Calculated properties

Li8Be4Sn3Ge (space group P-43m) | WC (remark: doubtful: it includes the strain energy of another functional's geometry) | energy of mixing from Li2BeSn and Li2BeGe in the F-43m structure 7.470 meV/atom
Ti2V2O7 (space group C2/m) | LDA+U | largest spin moment on one atom 1.883 μB